First-principles data

B2GP-PLYP-D3(BJ)//ωB97X-D3(BJ) gives the negative-ion formation pathway Pd(O2CH) + e⁻ → O2CH⁻ + Pd in the gas phase (remark: not checked against measurements) a thermochemical threshold energy at 0 K of -0.58 eV.
B2GP-PLYP-D3(BJ)//ωB97X-D3(BJ) predicts that electron-impact cracking of WH2F gas to WHF⁺ + H + 2e⁻ (remark: not checked against measurements) has a thermochemical threshold energy at 0 K of 11.24 eV.
CCSD(T)//ωB97X-D3(BJ) predicts that the gas-phase dissociative electron attachment e⁻ + BMe(OiPr) → BMe + OiPr⁻ (remark: not checked against measurements) has a thermochemical threshold energy at 0 K of 2.86 eV.
B2GP-PLYP-D3(BJ)//ωB97X-D3(BJ) predicts that the gas-phase ion-pair formation e⁻ + SiMe3(iPr) → SiMe3⁻ + iPr⁺ + e⁻ (remark: not checked against measurements) has a thermochemical threshold energy at 0 K of 10.10 eV.